Calculated properties

According to r²SCAN shifted to the HSE06 gap, rhombohedral niobium(III) oxide (space group R-3) has a refractive index at long wavelengths of 4.14, an electronic permittivity of 17.1, a refractive index at 589 nm of 3.23, a birefringence at long wavelengths of 1.366, a birefringence at 589 nm of 0.030 and an onset of direct absorption at 1 per μm of 0.62 eV.
According to r²SCAN shifted to the HSE06 gap, tetragonal Zr₂FeNiSb₂ (space group I-42d) has a refractive index at long wavelengths of 4.16, an electronic permittivity of 17.3, a refractive index at 589 nm of 5.90, a birefringence at long wavelengths of 0.039, a birefringence at 589 nm of 0.264 and an onset of direct absorption at 1 per μm of 1.70 eV.
According to r²SCAN shifted to the HSE06 gap with spin–orbit coupling, monoclinic AgPb₂IBr₄ (space group C2/m) has a refractive index at long wavelengths of 2.53, an electronic permittivity of 6.39, a refractive index at 589 nm of 2.81, a birefringence at long wavelengths of 0.238, a birefringence at 589 nm of 0.342 and an onset of direct absorption at 1 per μm of 2.59 eV.
According to r²SCAN+rVV10 shifted to the HSE06 gap, claudetite I (arsenic trioxide) has a refractive index at long wavelengths of 1.99, an electronic permittivity of 3.94, a refractive index at 589 nm of 2.04, a birefringence at long wavelengths of 0.088, a birefringence at 589 nm of 0.096 and a Abbe number of 26. When it is measured, the refractive index is 1.92 (claudetite, at 589 nm, anisotropic crystal) and the size of the birefringence is 0.14 (claudetite, greatest minus least index).